S4VW in C2/m by PET-MAD-S 1.6 (machine-learned potential) (remark: doubtful: it includes the strain energy of another functional's geometry) => ΔE_f -0.98 eV/atom
S4SnTi in P2/m by PBE+D3(BJ) => a-axis lattice constant 5.585 Å, unit-cell parameter b 3.521 Å, c-axis lattice parameter 6.239 Å, theoretical density 3.991 g/cm³, mean distance to the closest neighbouring atom 2.467 Å, angle β between the conventional lattice vectors a and c 91.22 degrees
LiMnPd2 in Fm-3m by DFT (r2SCAN) (remark: doubtful: it includes the strain energy of another functional's geometry) => ΔE_f -0.48 eV/atom
SnSi2CGe2 in P3m1, (11-20) surface, 7.5 Å film by DFT (PBE) (remark: doubtful) => vacuum work function 4.38 eV
Li2Na2S3Se in P3m1 by PBE+D3 => direction-averaged hole mass m_h (harmonic mean) 1.177 m_0
CdP2S6Sn in R-3 by PBE+D2 (remark: doubtful: it includes the strain energy of another functional's geometry) => ΔE_f -0.41 eV/atom
GeN4Si2 in P1, In_Ge (site 2 of 4), sublattice concentration 1/4 by MACE-MPA-0 (machine-learned potential) => energy of substitution 2.45 eV
C5Hf2Ta3 in Cm by DFT (PBEsol) => average nearest-neighbor distance around Hf (CN = 6) 2.338 Å
Al2O7Rb2Sb2 in P-3m1 by DFT (PBE) => calculated bandgap 3.60 eV
Se11Te in C2 by DFT (LDA) => calculated bandgap 0.65 eV
NiClI in R3m, sheet, 3 layers by DFT (LDA) => magnetic moment 0.58 Bohr magnetons per atom
MgO2Zn (11-20) in P3m1, 9.9 Å thin film by DFT (r2SCAN) => valence band maximum below the vacuum level 5.98 eV